We ran r²SCAN on CrIr6Zr (P4/mmm, #123) and found that its formation energy is -0.5 eV per atom.
We ran GGA-PBEsol on CuNi2Rh3 (P3m1, #156) and found that its formation energy is 0.1 eV per atom.
We ran r²SCAN on PdAu (Imma) and found that its formation energy is -0.1 eV per atom.
When HfZrTaO6 (Cmcm) is calculated with r²SCAN, the formation energy is -3.4 eV per atom.